Computed values

* low-density non-crystalline InGaZnO4 (mass density 5.24 g/cm³), O atom (bonded to 4 In at 2.16 to 2.23 Å), defect-free, quenched sample 8: HSE06 on r²SCAN geometries (remark: such values missed their lab check; a learned potential made the glass) ¹⁷O QCC (C_Q) 1.91 MHz
* non-crystalline In–Ga–Zn oxide with [In]:[Ga]:[Zn] = 2:1:1, O atom (bonded to 1 In, 1 Ga and 1 Zn; 3.93 Å from the defect) at interstitial H (charge +1; as a hydroxyl; nearest metals Zn at 2.5 Å, Ga at 2.5 Å, In at 2.6 Å, Ga at 2.7 Å and In at 2.8 Å): HSE06 on r²SCAN geometries (remark: such values missed their lab check; a learned potential made the glass) ¹⁷O QCC (C_Q) 3.78 MHz
* non-crystalline In–Ga–Zn oxide with [In]:[Ga]:[Zn] = 3:1:2, O atom (bonded to 2 In and 2 Zn; 3.52 Å from the defect) at interstitial H (charge -1; as a hydroxyl; nearest metals Ga at 2.4 Å, In at 2.6 Å, In at 2.7 Å, Zn at 3.3 Å and In at 3.6 Å): DFT (r2SCAN) (remark: such values missed their lab check; a learned potential made the glass; it may ionize in a larger cell; metals trap two of the electrons, and in HSE06 such forms are almost never as stable as charge +1) ¹⁷O QCC (C_Q) 3.94 MHz, electric field gradient asymmetry parameter 0.17
* amorphous In-Ga-Zn oxide (In:Ga:Zn = 2:3:1), O atom (bonded to 1 In, 2 Ga and 1 Zn; 3.09 Å from the defect) at interstitial H (charge +1; as a hydroxyl; nearest metals Ga at 2.6 Å, Zn at 2.6 Å, Ga at 2.6 Å, Ga at 2.9 Å and Ga at 3.3 Å): LAK on r²SCAN geometries (remark: such values missed their lab check; a learned potential made the glass) ¹⁷O QCC (C_Q) -2.55 MHz
* non-crystalline In–Ga–Zn oxide with [In]:[Ga]:[Zn] = 2:1:3, O atom (bonded to 3 In and 1 Zn; 2.56 Å from the defect) at interstitial H (charge +1; as a hydroxyl; nearest metals Ga at 2.4 Å, In at 2.6 Å, In at 2.7 Å, In at 2.8 Å and In at 3.1 Å): DFT (r2SCAN) (remark: such values missed their lab check; a learned potential made the glass) ¹⁷O QCC (C_Q) -2.16 MHz, electric field gradient asymmetry parameter 0.56
* non-crystalline In–Ga–Zn oxide with [In]:[Ga]:[Zn] = 1:3:2, O atom (bonded to 1 In, 1 Ga and 1 Zn; 3.00 Å from the defect) at an O vacancy holding one H (charge +1; as H on metal; the missing O was bonded to 2 In and 1 Ga; nearest metals Ga at 1.8 Å, In at 2.1 Å, In at 2.2 Å, Ga at 3.1 Å and Ga at 3.2 Å): DFT (r2SCAN) (remark: such values missed their lab check; a learned potential made the glass) ¹⁷O QCC (C_Q) 4.48 MHz, electric field gradient asymmetry parameter 0.72
* In2O3 with an amorphous structure, O atom (bonded to 4 In; 3.63 Å from the defect) at an O vacancy holding two H (charge +2; as one H on metal and a hydroxyl; the missing O was bonded to 4 In; nearest metals In at 2.1 Å, In at 2.5 Å, In at 2.8 Å, In at 2.9 Å and In at 3.5 Å): LAK on r²SCAN geometries (remark: such values missed their lab check; a learned potential made the glass) ¹⁷O QCC (C_Q) -1.67 MHz
* a-InGaO (In:Ga = 3:1), O atom (bonded to 2 In and 1 Ga; 2.80 Å from the defect) at interstitial H (charge -1; as H on metal; nearest metals In at 1.8 Å, In at 2.0 Å, Ga at 2.8 Å, In at 3.0 Å and Ga at 3.7 Å): DFT (r2SCAN) (remark: such values missed their lab check; a learned potential made the glass; usually not the lowest form at this charge) ¹⁷O QCC (C_Q) 4.64 MHz, electric field gradient asymmetry parameter 0.68